Within vdW-DF3-opt2, the (11-20) surface of HfCu2 (P6/mmm) (12.7 Å film) is found to have a work function Φ of 4.54 eV.
The (110) facet of tetragonal MgSc4Ag (P4/mmm) (film thickness 9.2 Å) was studied in GGA-PBEsol, where its work function Φ equals 3.28 eV.
Within GGA-PBEsol, the (001) facet of orthorhombic YNiAl3 (Pnma) (film thickness 5.3 Å) is found to have a work function Φ of 3.15 eV.
The (11-20) facet of rhombohedral Cr2RhN (R3m) (film thickness 5.4 Å) was studied in GGA-PBEsol (remark: doubtful), where its work function Φ equals 4.54 eV.
Within TM, the (311) surface of Pt (Fm-3m) (9.5 Å film) is found to have a work function Φ of 5.51 eV. Experiment gives Pt (Fm-3m) a work function of 5.4 eV (approximate).
Within GGA-PBEsol, the (11-20) facet of hexagonal TaNbN2 (P-6m2) (film thickness 8.8 Å) is found to have a work function Φ of 4.32 eV.
The (100) surface of La5CoAu2 (Pbam) (13.5 Å film) was studied in r²SCAN, where its work function Φ equals 2.62 eV.
A (10-10) film of Ca3Mg3In2Ga (about 14 Å thick (on the ordered crystal's own axes)) was studied in GGA-PBEsol, where its work function Φ equals 3.21 eV.
The (110) facet of tetragonal ScNi2Zn (P4/mmm) (film thickness 6.6 Å) was studied in LDA, where its work function Φ equals 4.26 eV.
Within optB88-vdW, the (11-20) facet of hexagonal HfTiN2 (P63/mmc) (film thickness 6.1 Å) is found to have a work function Φ of 3.63 eV.
The (10-10) surface of Y3Ir2AgIn3 (P-62m) (19.7 Å film) was studied in MS0, where its work function Φ equals 3.35 eV.
Within SOGGA, a thin (001)-oriented layer of Mg5TiIr6 (slab thickness ca. 13 Å, Miller indices {110} referred to the underlying cubic lattice) is found to have a work function Φ of 4.12 eV.
Within GGA-PBEsol, the (110) facet of orthorhombic YPtGa4 (Cmcm) (film thickness 12.2 Å) is found to have a work function Φ of 3.83 eV.
Within GGA-PBEsol, the (100) facet of orthorhombic MnFe3Co2 (Cmmm) (film thickness 7.9 Å) is found to have a work function Φ of 4.94 eV.
Within HSE06, the (11-20) facet of rhombohedral yttrium monoxide (R-3m) (film thickness 10.7 Å) is found to have a work function Φ of 2.61 eV.
The (100) facet of triclinic niobium dioxide (P-1) (film thickness 8.3 Å) was studied in GGA-PBEsol, where its work function Φ equals 4.30 eV.
The (101) facet of tetragonal V3Cr2Ru (P4/mmm) (film thickness 8.3 Å) was studied in r²SCAN, where its work function Φ equals 3.84 eV.
The (100) facet of tetragonal SrRu2GeAs (I4mm) (film thickness 6.3 Å) was studied in r2SCAN+rVV10, where its work function Φ equals 4.05 eV.
The (10-10) facet of trigonal BaRuV2O8 (P-3m1) (film thickness 14.3 Å) was studied in r2SCAN+D3(BJ)-ATM, where its work function Φ equals 4.71 eV.
Within HSE06+D3(BJ), a freestanding sheet of monoclinic TaSn3S2Se6 (P2/m) (2L) (remark: doubtful) is found to have a work function Φ of 5.43 eV.
Within MS-B86bl, the (100) facet of monoclinic TaPd2Au6 (C2/m) (film thickness 11.7 Å) is found to have a work function Φ of 4.55 eV.
The (001) facet of tetragonal plutonium ditelluride (P4/nmm) (film thickness 8.7 Å) was studied in HSE06, where its work function Φ equals 4.42 eV.
Within GGA-PBEsol, a thin (110)-oriented layer of ScAg8Zn2 (approximately 8 Å thick, indexed in the unit cell of the ordered structure) is found to have a work function Φ of 4.41 eV.
The (110) facet of orthorhombic Ca2AuGa (Amm2) (film thickness 9.1 Å) was studied in r²SCAN, where its work function Φ equals 3.16 eV.